First-principles data

low-density a-InGaZnO4 model with ρ = 4.75 g·cm⁻³, O atom (bonded to 1 In and 2 Ga; 3.91 Å from the defect) at an O vacancy holding one H (charge +1; as H on metal; the missing O was bonded to 2 In and 1 Ga; nearest metals Ga at 1.7 Å, In at 2.1 Å, Zn at 3.3 Å, In at 3.4 Å and In at 3.6 Å) by LAK on r2SCAN geometries (remark: such values missed their lab check; a learned potential made the glass; includes a lasting rearrangement of the glass) => oxygen-17 quadrupolar coupling C_Q 3.63 MHz